[DFT-LDA] rhombohedral germanium diselenide (space group R3̄m): near-Fermi-level density of states (DOS, window half-width ≈ 0.2 eV) = 0.565 states/eV per atom, average band velocity magnitude at EF = 4.348 10⁵ m/s
[HISS] Fe2AlSi2 (space group P-3m1): near-Fermi-level density of states (DOS, window half-width ≈ 0.2 eV) = 0.664 states/eV per atom
[DFT (r2SCAN)] TiSe (space group P63/mmc), +1% uniaxial strain along [0001], other dimensions held: near-Fermi-level density of states (DOS, window half-width ≈ 0.2 eV) = 0.606 states/eV per atom, average band velocity magnitude at EF = 2.416 10⁵ m/s, ΔE vs. the undeformed cell = 1.281 meV/atom, σ (uniaxial, tension positive) = 2.478 GPa
[DFT (r2SCAN)] Au2Sb (space group P63/mmc): near-Fermi-level density of states (DOS, window half-width ≈ 0.2 eV) = 0.315 states/eV per atom, direction-averaged ωp = 6.478 eV, ωp (basal plane) = 6.759 eV, bare c-axis plasma frequency ωp,c = 5.876 eV, orientationally averaged ρλ figure of merit = 12.11 10⁻¹⁶ Ω m², product of resistivity and electron mean free path in the ab plane = 11.48 10⁻¹⁶ Ω m²